Q: What does r²SCAN give for a Ti interstitial defect (Tiᵢ) in hafnium zirconate in Cmmm (remark: the spin is unsure; a lower state may be missing)?
A: The number of unpaired spins in charge state +4 is 0.0, the number of unpaired spins in charge state +3 is 1, the number of unpaired spins in charge state +2 is 0.0, the number of unpaired spins in charge state +1 is 1, the number of unpaired spins in charge state -1 is 1 and the number of unpaired spins in charge state -2 is 0.0.

Q: What does rev-vdW-DF2//r2SCAN+rVV10 give for HfCl4 adsorbed on amorphous Al₂O₃ surface bearing 7.2 OH groups per nm² (cell footprint 1.11 nm²) (remark: not checked against measurements; includes a surface proton's move; one patch of a glass that a learned potential made; the slab has a lower form)?
A: The E_ads of the molecule (negative = bound) is -2.15 eV.

Task: estimate the ωB97M-V without VV10//ωB97X-D3(BJ) result for gaseous InHFCl (name: chlorofluorohydridoindium).
Answer: permanent dipole moment (PDM) 3.04 D

Q: What does r²SCAN give for an O atom (bonded to 1 In, 2 Ga and 1 Zn; 2.61 Å from the defect) at an O vacancy holding two H (charge +2; as one H on metal and a hydroxyl; the missing O was bonded to 3 In and 1 Zn; nearest metals In at 2.1 Å, In at 2.1 Å, In at 2.6 Å, Zn at 2.7 Å and Ga at 3.2 Å) in amorphous InGaZnO₄ cooled from the melt at 3 K/ps (remark: not checked against measurements; a learned potential made the glass; without the cell's charged background, about 0.2 eV higher per unit of positive charge; with the core hole its sign may differ)?
A: The initial-state ΔBE(O 1s) vs. the O mean in the defect-free film is 0.46 eV and the initial-state O 1s core-level shift (CLS) from the same atom's binding energy in the pristine structure is 0.40 eV.

Task: estimate the r2SCAN+rVV10 result for the reaction SiH2Cl2(g) → SiHCl2* + H* (dissociative adsorption; SiHCl2 goes to the C atom and H to the Si atom) at two bonded surface atoms (bare Si and bare C) on 4H-SiC(11-20) with H on all other sites (cell cross-section 1.07 nm² parallel to the surface).
Answer: Bader charge of reacting C (TS) -2.79 e and Bader charge of reacting H (TS) -0.76 e

Task: estimate the transition-state theory on HSE06-D3(BJ)//r2SCAN+rVV10 result for the reaction O-H* + Ru(tmm)(CO)3 → O-Ru(CO)3(tmm·H)* (Ru(tmm)(CO)3 = tricarbonyl(trimethylenemethane)ruthenium) at a full inhibitor layer of butylphosphonic acid (bound by BuPO3H2 + OH* → PC4H10O3* + H2O; 3.4 per nm²), less one molecule per cell, on amorphous SiO₂ surface bearing 4.1 OH groups per nm² (A = 1.45 nm², P = 10 Pa) (remark: not checked against measurements; one patch of a glass that a learned potential made; the slab has a lower form; with estimated vibrations).
Answer: log10 of the surface reaction rate constant relative to the adsorbed state, k in s⁻¹, T = 250 °C -4.7

Task: estimate the rev-vdW-DF2 result for the reaction NH3* + I* → NH2* + HI* on Mo/N-terminated β-Mo2N(001).
Answer: length of the breaking N-H bond in the transition state 2.58 Å, dTS(H-I), forming bond 1.69 Å, transition-state imaginary-mode wavenumber with immobile slab atoms, sign dropped 158 cm^-1, q_ads(TS), net Bader charge -0.48 e and ZPE difference between transition state and initial state -0.21 eV

Q: What does HSE give for a N interstitial defect (Nᵢ) in diamond cubic elemental silicon (ground-state structure at each charge state q)?
A: The ΔEf (q = +1, EF = E_VBM) at a hydrostatic volume change ΔV/V0 = -1.5% is 56 meV, the ΔEf (q = +1, EF = E_VBM) at a hydrostatic volume change ΔV/V0 = +1.5% is -55 meV, the change in defect formation energy at -2% biaxial strain in the (001) plane, most favorable orientation, charge state +1, Fermi level at the VBM is -171 meV, the change in defect formation energy at +2% biaxial strain in the (001) plane, most favorable orientation, charge state +1, Fermi level at the VBM is -111 meV, the formation enthalpy change of the defect in charge state +1 with uniaxial loading along [110] to -1% strain, preferred orientation, Fermi energy at the valence-band edge is -65 meV and the formation enthalpy change of the defect in charge state +1 with uniaxial loading along [110] to +1% strain, preferred orientation, Fermi energy at the valence-band edge is -26 meV.

Task: estimate the rev-vdW-DF2 result for the reaction Ru(C6H6)(chd)* → Ru(cyclo[CH2CHCHCHCHCH])(C6H6)* + H* on Ru(0001) precovered with 5.0 O per nm² (1.59 nm² cell, chd: 1,3-cyclohexadiene) (remark: this method missed its lab check on clean surfaces' barriers).
Answer: Ea from the adsorbed reactant 1.37 eV and transition-state energy relative to that on the clean surface, both referenced to the gas phase 0.25 eV

Task: estimate the optB88-vdW//r2SCAN+rVV10 result for the reaction O-H* + Ru(EtCp)2 → O-Ru(EtCp)* + EtCpH (Ru(EtCp)2 = bis(ethylcyclopentadienyl)ruthenium) at a full inhibitor layer of trimethoxy(propyl)silane (bound by Si(nPr)(OMe)3 + H* → SiC5H13O2* + CH4O; 1.6 per nm²) on amorphous Ta₂O₅ surface bearing 4.7 OH groups per nm² (cell footprint 1.27 nm²) (remark: not checked against measurements; an unconfirmed saddle; one patch of a glass that a learned potential made; the slab has a lower form).
Answer: ETS relative to the separated reactants 0.45 eV, energy barrier with respect to the adsorbed state 1.68 eV and change in transition-state energy on inhibition, inhibited minus uninhibited, most favourable site on each surface 0.61 eV

Task: estimate the r²SCAN result for an O atom (bonded to 2 In, 1 Ga and 1 Zn; 2.86 Å from the defect) at interstitial H (charge -1; as a hydroxyl; nearest metals Zn at 2.5 Å, In at 2.5 Å, Zn at 2.6 Å, Zn at 2.6 Å and In at 2.7 Å) in amorphous In-Ga-Zn oxide (In:Ga:Zn = 1:1:4) (remark: not checked against measurements; a learned potential made the glass; it may ionize in a larger cell; metals trap two of the electrons, and in HSE06 such forms are almost never as stable as charge +1; includes a lasting rearrangement of the glass; without the cell's charged background, about 0.2 eV higher per unit of positive charge; with the core hole its sign may differ).
Answer: initial-state ΔBE(O 1s) vs. the O mean in the defect-free film -0.31 eV and initial-state O 1s core-level shift (CLS) from the same atom's binding energy in the pristine structure 0.07 eV

Task: estimate the transition-state theory on r2SCAN+rVV10 result for the reaction [C6H6N]* + Ru(tmm)(CO)3 → [C6H6N]Ru(tmm)(CO)2* + CO (Ru(tmm)(CO)3 = tricarbonyl(trimethylenemethane)ruthenium) at a full inhibitor layer of aniline (bound by aniline + OH* → C6H6N* + H2O; 4.2 per nm²), less one molecule per cell, on amorphous HfO₂ surface bearing 6.7 OH groups per nm² (A = 1.19 nm², P = 10 Pa) (remark: not checked against measurements; from a constrained structure, not a true saddle; one patch of a glass that a learned potential made; with estimated vibrations).
Answer: log10 of net reaction events per site per second at 150 °C, disregarding competing reactions -24.4, log10 of net reaction events per site per second at 250 °C, disregarding competing reactions -19.8 and log10 of net reaction events per site per second at 350 °C, disregarding competing reactions -16.7

Task: estimate the DD-r2SCAN result for the As-H pair (As_{B}–Hᵢ) in c-boron monoarsenide (ground-state structure at each charge state q) (remark: not checked against measurements).
Answer: ΔV_rel (q = -1, EF = EV) 20.5 Å3, relaxation volume of the defect with charge -1, electron chemical potential at the CBM 21.5 Å3, formation energy shift per percent of tensile biaxial (001) strain, q = -1, at EF = EV -286 meV/%, strain derivative of the defect formation energy for uniaxial stress along [110] (tensile strain positive), charge state -1, EF at the VBM, minimum over defect orientations -146 meV/% and maximum strain derivative of the defect formation energy over orientations, uniaxial tension along [110], charge state -1, Fermi level at the VBM -135 meV/%

Task: estimate the rev-vdW-DF2//r2SCAN+rVV10 result for the etch step HF(g) → F (on 1 Al) + H (on 3 Al) (HF breaking its H-F bond) on bare Al(111) surface (simulation cell with a 1.10 nm² cross-section parallel to the surface) (remark: not checked against measurements).
Answer: reaction barrier with respect to the adsorbed reactant 0.24 eV, transition state energy with respect to the separated reactants 0.09 eV and activation barrier in the reverse direction 1.29 eV

Q: What does r2SCAN + SOC give for LiIrGa2 in Fm-3m (remark: not checked against measurements)?
A: The squared intraband plasma frequency in energy units, ħ²ω_p² is 50.8 eV².

Task: estimate the r2SCAN + Landauer transport result for O at the Σ9 (111)/(-1-15)[1-10] asymmetric tilt grain boundary in fcc Cu (interstitially segregated, 3.01 solute atoms per square nanometre) (remark: this method missed its lab check on pure metals' clean boundaries; a lower structure may exist; may not be converged).
Answer: change in specific resistance relative to the clean grain boundary 0.363 fΩ m², specific resistance 0.505 fΩ m², mean electron reflectivity seen from the (111) grain 35.8 %, mean electron reflectivity seen from the (-1-15) grain 36.6 % and Landauer conductance per unit cross-sectional area 0.7161 ×10¹⁵ S/m²